Simulation summary

| Compound | Case | Functional | Remark | Result |
|---|---|---|---|---|
| initially bare TiN(100), after adsorbing 5.6 I per nm² | 0.71 nm² cell | RPBE//r2SCAN+rVV10 | - | surface work function 5.28 eV; work function shift with respect to the unmodified surface 2.64 eV |
| bare MgO(100) | one impact of a neutral 50 eV Ar atom, incident along the normal, aimed at a point 0.1 Å from the highest atom, which is O, on a line that passes 0.09 Å from O at the top and 0.10 Å from Mg 2.1 Å below the top, slab at 0 K, depths below the host's highest atom, negative above it | r2SCAN molecular dynamics | one trajectory, not a mean | instantaneous depth of the bombarding particle 0.8 fs into the trajectory -3.52 Å; instantaneous depth of the bombarding particle 5 fs into the trajectory -2.87 Å; instantaneous depth of the bombarding particle 9.2 fs into the trajectory -2.22 Å; instantaneous depth of the bombarding particle 13.5 fs into the trajectory -1.58 Å; instantaneous depth of the bombarding particle 18.6 fs into the trajectory -0.94 Å; instantaneous depth of the bombarding particle 27.3 fs into the trajectory -0.28 Å |
| CH3CH(CH3)OH* → CH3CH(CH2)OH* + H* on EtCp-precovered Rh(111) (1.9 EtCp/nm²) | simulation cell of 1.57 nm² in the surface plane | RPBE//rev-vdW-DF2 | it binds differently on the clean surface; the clean surface's cell may differ in width | transition-state destabilization relative to the clean surface, both energies referenced to the gas (positive = less stable) 0.10 eV |
| F2 on rutile TiO2(110) with a fluorinated surface of 5.2 terminal and 5.2 bridging F per nm² | undissociated, 0.87 molecules/nm² | rev-vdW-DF2//r2SCAN+rVV10 | not checked against measurements; depends on the slab's thickness; the surface is metastable, as it has a lower form; at best metastable, as a reacted form is lower in r2SCAN+rVV10 | electronic adsorption energy ΔE_ads, exothermic negative -0.09 eV |
| amorphous ternary oxide containing gallium and zinc in a mole ratio of 5 to 1 | O atom (bonded to 3 Ga; 2.38 Å from the defect) at an O vacancy (charge +2; the missing O was bonded to 3 Ga; nearest metals Ga at 1.9 Å, Ga at 2.6 Å, Ga at 2.8 Å, Ga at 3.0 Å and Ga at 3.0 Å) | HSE06 on r2SCAN geometries | such values missed their lab check; a learned potential made the glass; includes a lasting rearrangement of the glass | ¹⁷O quadrupolar coupling constant C_Q 6.76 MHz |
| adsorbed TiI4 on Al-terminated Al3Ti(110) carrying 6.4 pre-adsorbed I per nm² | simulation cell of 1.4 nm² in the surface plane | rev-vdW-DF2 | this method missed its lab check on clean surfaces; the layer has a lower arrangement that the search missed | adsorbate binding energy (negative = attractive) -0.60 eV |
| monoclinic hafnium(IV) oxide | interstitial F (F_i), direction-averaged, q = -1, n_def = 1e20 cm⁻³, carrier-phonon scattering not included | HSE06 (partly with r2SCAN force constants) + T-matrix and Boltzmann transport | the same calculation in r2SCAN missed its lab check on dopants that give free carriers; the defect's scattering is probably a little low; the host's anharmonic force constants fit less well than usual | reduction in lattice thermal conductivity at 300 K 19 %; additional thermal resistivity at 300 K 18 m K/kW |
| loss of one H atom from adsorbed CH3CH2O to the Ni(111) surface, leaving CH3CHO* and H* | - | harmonic transition-state theory on RPBE//rev-vdW-DF2 | - | lg(k_fwd/s⁻¹) at 200 °C 4.1; lg(k_fwd/s⁻¹) at 300 °C 5.7; lg(k_fwd/s⁻¹) at 400 °C 6.8; log10 of the reverse rate coefficient in s⁻¹ per surface site at 300 °C, for unit coverages of the reacting species 8.3 |
| loss of one H atom from adsorbed CH3CH2I to the Co(0001) surface, leaving CH3CHI* and H* | - | RPBE//rev-vdW-DF2 | the path may rise further; only an estimate, as no saddle converged; a reactant or product has no intact minimum; further bonds break past the saddle | activation energy (E_a) relative to the adsorbed reactant state 0.05 eV; TS energy vs. gas-phase reactant -0.10 eV |
| bare CoSi2(111), ending in a Si-Co-Si trilayer | ordered monolayer of the amine C18H39N (R-NH2 → RNH2*, R = octadecyl), coverage 3.28 molecules nm⁻², 2 per surface cell | rev-vdW-DF2 | - | number of gauche dihedrals in the tail chains 0 per cell; average number of bonds to the surface 1 per molecule; mean bond length between adsorbate N and surface Si 2.05 Å |
| CH3CH2OH(ads) → CH2CH2OH(ads) + H(ads) on acetylacetonate-covered Mo(110) (2.3 ligands/nm²) | 1.75 nm² cell, acac: acetylacetonate | RPBE//rev-vdW-DF2 | the layer has a lower arrangement that the search missed; the clean surface's cell may differ in width | transition-state destabilization relative to the clean surface, both energies referenced to the gas (positive = less stable) 0.60 eV |
| vacant O site near the boundary between non-crystalline ZrO2 and non-crystalline Al2O3 | 0.6 Å into the amorphous ZrO2 from interface 1, total charge 0, reaction: the O vacancy + H2 → 2 H on its cations | r²SCAN | one path at one site in one model; the H2 is bound to the site; an end point may not be fully relaxed; the start is hardly a minimum; more than one step, with one saddle converged; only H's modes are counted, with one too many at the saddle; not checked against measurements | ΔE_ZPE‡ (forward, H) -0.023 eV; change in forward barrier height due to zero-point energy, deuterated -0.016 eV; zero-point energy correction to the reverse barrier for hydrogen -0.028 eV; zero-point correction to the reverse barrier with deuterium -0.020 eV; ΔE_ZPE (reaction, H) 0.005 eV; zero-point vibrational energy (ZPVE) correction to the energy of reaction, deuterium case 0.004 eV |